formula	symmetry	method	remark	result
Zn2Hg4MgSe7	Imm2	SevenNet-l3i5+D3(BJ) (machine-learned potential)	without LO-TO splitting	highest optical phonon frequency at Γ 291 cm⁻¹
TaGeSe2	P63/mmc	r²SCAN	-	formation energy per atom -0.5 eV/atom